Calculated properties

chemisorbed H atom on cyclopentadienyl-modified Ru(0001) (1.3 ligands/nm²), surface cell area 1.59 nm²; rev-vdW-DF2 (remark: this method missed its lab check on clean surfaces; the clean surface's cell may differ in width); ΔE_ads relative to the clean surface (positive = weaker adsorption) 0.01 eV